Computed values

Calculations on monoclinic SrIn2Ge [P2_1/m, monoclinic] with DFT-r2SCAN yield a unscreened plasma energy of free electrons of 3.04 eV, a least unscreened plasma energy over polarisations of 1.73 eV, a lowest plasmon of 11.67 eV, a plasmonic quality −ε1/ε2 at 633 nm of 0.08, a sunlight absorbed by an opaque piece of 42 % and a daylight through a 10 nm film of 21 %.

With DFT-r2SCAN, we obtain for tetragonal YNi2Si2 [I4/mmm, tetragonal] a unscreened plasma energy of free electrons of 5.11 eV, a least unscreened plasma energy over polarisations of 4.64 eV, a lowest plasmon of 16.80 eV, a plasmonic quality −ε1/ε2 at 633 nm of 0.13, a sunlight absorbed by an opaque piece of 42 % and a daylight through a 10 nm film of 43 %.

With DFT-r2SCAN, we obtain for rhombohedral Hf2V3Cr [R-3m, rhombohedral] a unscreened plasma energy of free electrons of 3.18 eV, a lowest plasmon of 19.13 eV, a plasmonic quality −ε1/ε2 at 633 nm of 0.04, a sunlight absorbed by an opaque piece of 40 %, a daylight through a 10 nm film of 15 % and a width of hyperbolic range of 0.00 eV.

Calculations on trigonal Sr2Pd4InSn [P-3m1, trigonal] with DFT-r2SCAN yield a unscreened plasma energy of free electrons of 5.71 eV, a least unscreened plasma energy over polarisations of 2.70 eV, a lowest plasmon of 10.16 eV, a plasmonic quality −ε1/ε2 at 633 nm of 0.51, a sunlight absorbed by an opaque piece of 36 % and a daylight through a 10 nm film of 50 %.